{"compound": "InGaZnO₄ in the amorphous phase", "system": "Ga atom (bonded to 5 O; 3.71 Å from the defect) at interstitial H (charge -1; as H on metal; nearest metals Zn at 1.7 Å, Zn at 1.7 Å, In at 2.6 Å, Ga at 3.3 Å and Zn at 3.3 Å)", "method": "HSE06 on r²SCAN geometries", "remark": "such values missed their lab check; a learned potential made the glass; usually not the lowest form at this charge", "⁷¹Ga quadrupolar coupling constant C_Q [MHz]": 10.1}